First-principles data

| compound | case | theory | remark | base-10 logarithm of the desorption rate constant in s⁻¹ at 200 °C | base-10 logarithm of the desorption rate constant in s⁻¹ at 300 °C | base-10 logarithm of the desorption rate constant in s⁻¹ at 400 °C |
|---|---|---|---|---|---|---|
| CH3CH2CH2CH3 adsorbed on Si-terminated hexagonal MoSi2(10-11) | - | detailed balance with unit sticking on r2SCAN+rVV10//rev-vdW-DF2 | the same calculation in rev-vdW-DF2 missed its lab check on binding energies | 11.5 | 12.1 | 12.4 |
| C2H6 adsorbed on Ru(0001) | - | detailed balance with unit sticking on optB88-vdW//rev-vdW-DF2 | the same calculation in rev-vdW-DF2 missed its lab check on binding energies | 11.1 | 11.5 | 11.8 |
| SiCl2 on the Ni/Si-terminated NiSi(010) surface (b < a < c setting) | - | detailed balance with unit sticking on optB88-vdW//rev-vdW-DF2 | the same calculation in rev-vdW-DF2 missed its lab check on binding energies | -9.6 | -4.9 | -1.7 |
| MoI3 adsorbate on Mo(111) | - | detailed balance with unit sticking on rev-vdW-DF2 | this method missed its lab check on binding energies | -71.7 | -56.0 | -45.0 |
| HCHO/NbSi2(10-12) (Si-terminated) | - | detailed balance with unit sticking on r2SCAN+rVV10//rev-vdW-DF2 | the same calculation in rev-vdW-DF2 missed its lab check on binding energies; the surface itself rearranges | -4.0 | -0.2 | 2.3 |
| HN(CH3)2 adsorbate on W(110) | - | detailed balance with unit sticking on optB88-vdW//rev-vdW-DF2 | the same calculation in rev-vdW-DF2 missed its lab check on binding energies | 2.7 | 5.1 | 6.8 |
| Al(Me-amd)(C2H5)2 adsorbed on Al/Ir-terminated IrAl(110) | Me-amd: N,N'-dimethylacetamidinate | detailed balance with unit sticking on optB88-vdW//rev-vdW-DF2 | the same calculation in rev-vdW-DF2 missed its lab check on binding energies | 0.0 | 3.8 | 6.5 |
| HCN/CoSi2(110) with mixed Co/Si termination | - | detailed balance with unit sticking on RPBE//rev-vdW-DF2 | the same calculation in rev-vdW-DF2 missed its lab check on binding energies | 9.4 | 10.7 | 11.7 |
| BF3 adsorbate on Ir(211) | - | detailed balance with unit sticking on r2SCAN+rVV10//rev-vdW-DF2 | the same calculation in rev-vdW-DF2 missed its lab check on binding energies | 11.1 | 11.6 | 11.9 |
| HCHO adsorbate on Cu(111) | - | detailed balance with unit sticking on r2SCAN+rVV10//rev-vdW-DF2 | the same calculation in rev-vdW-DF2 missed its lab check on binding energies | 10.8 | 11.7 | 12.4 |
| CO2 adsorbate on Rh(111) | - | detailed balance with unit sticking on r2SCAN+rVV10//rev-vdW-DF2 | the same calculation in rev-vdW-DF2 missed its lab check on binding energies; the slab's lower magnetic state isn't used | 11.3 | 11.6 | 11.8 |
| HI on Ni-terminated δ-Ni2Si(100), axes b < a < c | - | detailed balance with unit sticking on rev-vdW-DF2 | this method missed its lab check on binding energies | 7.0 | 8.3 | 9.1 |
| SiHCl3 adsorbed on Si/Ti-terminated Ti5Si3(0001) | - | detailed balance with unit sticking on RPBE//rev-vdW-DF2 | the same calculation in rev-vdW-DF2 missed its lab check on binding energies; its magnetic state may differ from rev-vdW-DF2's; the program warned about an electronic state | 2.5 | 4.9 | 6.6 |
| adsorbed TiI3 on Si-terminated C54-TiSi2(111) | - | detailed balance with unit sticking on r2SCAN+rVV10//rev-vdW-DF2 | the same calculation in rev-vdW-DF2 missed its lab check on binding energies | -11.1 | -6.2 | -2.7 |
| Si-terminated TiSi(210) (lattice constants b < c < a) with adsorbed CH3NCH2 | - | detailed balance with unit sticking on RPBE//rev-vdW-DF2 | the same calculation in rev-vdW-DF2 missed its lab check on binding energies | 11.7 | 12.8 | 13.5 |
| EtCpH adsorbed on Al/Ni-terminated NiAl(110) | EtCpH: 1-ethylcyclopentadiene | detailed balance with unit sticking on optB88-vdW//rev-vdW-DF2 | the same calculation in rev-vdW-DF2 missed its lab check on binding energies | 10.0 | 11.3 | 12.2 |
| Ni(111) with adsorbed SiH3OC(CH3)(CHC(CH3)(O)) | - | detailed balance with unit sticking on optB88-vdW//rev-vdW-DF2 | the same calculation in rev-vdW-DF2 missed its lab check on binding energies; a lower, chelated state may have been missed; some starts fell apart, so it may be short-lived | 7.8 | 9.4 | 10.5 |
| Al(C2H5)2F adsorbed on Al-terminated Al3Ti(110) | - | detailed balance with unit sticking on optB88-vdW//rev-vdW-DF2 | the same calculation in rev-vdW-DF2 missed its lab check on binding energies; some starts fell apart, so it may be short-lived | 3.4 | 5.9 | 7.6 |
| RuO2/RuAl(100) (Al-terminated) | - | detailed balance with unit sticking on RPBE//rev-vdW-DF2 | the same calculation in rev-vdW-DF2 missed its lab check on binding energies | -39.1 | -29.3 | -22.4 |
| AlH3(N(CH3)3) on the Al-terminated Al3Ta(110) surface | - | detailed balance with unit sticking on optB88-vdW//rev-vdW-DF2 | the same calculation in rev-vdW-DF2 missed its lab check on binding energies | 2.0 | 4.7 | 6.6 |
| Co(CH2CHCH2)(CO)3 adsorbate on Co(0001) | - | detailed balance with unit sticking on rev-vdW-DF2 | this method missed its lab check on binding energies | -8.2 | -3.5 | -0.2 |